Simulation summary

| formula | symmetry | method | result |
|---|---|---|---|
| Ag$_{2}$ScInS$_{4}$ (silver scandium indium sulfide) | I-4, no. 82 | r2SCAN meta-GGA | average on-site IFC (Ag) 42 N/m; average on-site IFC (Sc) 175 N/m; average on-site IFC (In) 156 N/m; average on-site IFC (S) 124 N/m |
| intermetallic Ti$_{3}$Rh$_{5}$ | Pbam, no. 55 | r2SCAN meta-GGA | average on-site IFC (Ti) 142 N/m; average on-site IFC (Rh) 151 N/m |
| Mn$_{3}$PdO$_{8}$ (manganese palladium oxide) | R-3m, no. 166 | r2SCAN+U+rVV10 | average on-site IFC (Mn) 437 N/m; average on-site IFC (Pd) 646 N/m; average on-site IFC (O) 249 N/m |
| NdY3S6 | P21/m | r2SCAN meta-GGA | average on-site IFC (Nd) 114 N/m; average on-site IFC (Y) 136 N/m; average on-site IFC (S) 107 N/m |
| trirutile ZnSb$_{2}$O$_{6}$ | - | r2SCAN meta-GGA | average on-site IFC (Zn) 150 N/m; average on-site IFC (Sb) 561 N/m; average on-site IFC (O) 246 N/m |
| NiSn2F6 | P-3 | r2SCAN+U+rVV10 | average on-site IFC (Ni) 217 N/m; average on-site IFC (Sn) 106 N/m; average on-site IFC (F) 83 N/m |
| 4H-Ag | P63/mmc | r2SCAN meta-GGA | average on-site IFC (Ag) 78 N/m |
| Ce$_{2}$O$_{3}$ (cerium oxide) | P-3m1, no. 164 | r2SCAN+U | average on-site IFC (Ce) 195 N/m; average on-site IFC (O) 116 N/m |
| intermetallic Co$_{2}$GaAl | Fm-3m, no. 225 | r2SCAN meta-GGA | average on-site IFC (Co) 176 N/m; average on-site IFC (Ga) 176 N/m; average on-site IFC (Al) 169 N/m |
| C14 Mn$_{2}$Ta | - | r2SCAN meta-GGA | average on-site IFC (Ta) 173 N/m; average on-site IFC (Mn) 174 N/m |
| Ag2SnSiTe4 | Fmm2 | r2SCAN+rVV10 | average on-site IFC (Ag) 44 N/m; average on-site IFC (Sn) 65 N/m; average on-site IFC (Si) 173 N/m; average on-site IFC (Te) 103 N/m |
| DyCo2Si2 | I4/mmm | r2SCAN meta-GGA | average on-site IFC (Dy) 134 N/m; average on-site IFC (Co) 224 N/m; average on-site IFC (Si) 213 N/m |
| Ba$_{2}$MnHfO$_{6}$ (barium manganese hafnium oxide) | Fm-3m, no. 225 | r2SCAN+U | average on-site IFC (Ba) 137 N/m; average on-site IFC (Mn) 374 N/m; average on-site IFC (Hf) 332 N/m; average on-site IFC (O) 171 N/m |
| Rb$_{2}$MnU$_{3}$O$_{11}$ (rubidium manganese uranium oxide) | R-3c, no. 167 | r2SCAN+U | average on-site IFC (Rb) 55 N/m; average on-site IFC (Mn) 102 N/m; average on-site IFC (U) 602 N/m; average on-site IFC (O) 163 N/m |
| ScAlO$_{3}$ (scandium aluminum oxide) | R-3, no. 148 | r2SCAN meta-GGA | average on-site IFC (Sc) 292 N/m; average on-site IFC (Al) 286 N/m; average on-site IFC (O) 235 N/m |
| ZrSrSi$_{3}$O$_{9}$ | P-6c2, no. 188 | r2SCAN meta-GGA | average on-site IFC (Sr) 72 N/m; average on-site IFC (Zr) 388 N/m; average on-site IFC (Si) 758 N/m; average on-site IFC (O) 330 N/m |